Computed values

formula & symmetry & system & functional & remark & result & expt. \\
\hline
ZrTiN₂ & P4/mmm & neutral Ti-on-Zr antisite defect, 32-atom supercell, referenced to the pure elements & GGA-PBE & - & defect formation enthalpy ΔH_f 0.00 eV & - \\
tetragonal Bi₂Pd(100) & - & film thickness 5.0 Å & GGA-PBEsol & - & average DOS within approximately ±0.2 eV of the Fermi level 0.576 states/eV per atom & - \\
Ta₃NbS₈ & - & two-dimensional crystal & GGA-PBEsol & - & WF 6.01 eV & - \\
Al₆P₃Sb₂As(100) & C2 & film thickness 12.3 Å & GGA-PBE & - & CBM depth below vacuum 4.31 eV & - \\
L12 PtNi₃(111) & Pm3̄m & film thickness 4.2 Å & LDA & - & WF 5.29 eV & - \\
Pd₄Te₃S₅ & R3 & - & r²SCAN & doubtful: it includes the strain energy of another functional's geometry & PdTe₂–PdS₂ mixing energy (Pa3̄ endmembers as reference) 32.19 meV per atom & - \\
CdI2-type PtSe₂ & - & substitutional Sb on the Se site, -2% biaxial strain in the (0001) plane, 1/18 doping & PBE+D3(BJ) & - & lattice parameter along the a axis 3.696 angstrom; unit cell dimension c 5.011 angstrom; mean distance between the dopant and its 3 nearest neighbours 2.637 angstrom; volumetric strain based on volume per atom 0.777 % & - \\
HfZrS₄ & C2/m & two-dimensional crystal, 2 layers thick & HSE06@PBE & - & ionization potential (IP) 6.88 eV & - \\
Zn5S4Se & Imm2 & (100) surface, 7.7 Å film & Stillinger-Weber (force field) & - & surface energy per unit area 1.12 J/m² & - \\
ScCd₃(0001) & P6₃/mmc & film thickness 7.2 Å & GGA-PBEsol & doubtful & WF 4.06 eV & - \\
Hf₃Zr(112̄0) & P6̄m2 & film thickness 8.0 Å & GGA-PBE & - & surface energy per unit area 1.80 J/m² & - \\
diamond-cubic Ge & Fd-3m & - & PET-OMAD-S (machine-learned potential) & - & longitudinal wave speed c_L in a polycrystal 4.698 km s⁻¹; polycrystalline transverse sound velocity 2.729 km s⁻¹; θ_D from the mean sound velocity 317.9 K & longitudinal speed of sound = 5.5 km/s (single crystal), transverse speed of sound = 3.26 km/s, Debye temperature = 378 K (diamond) \\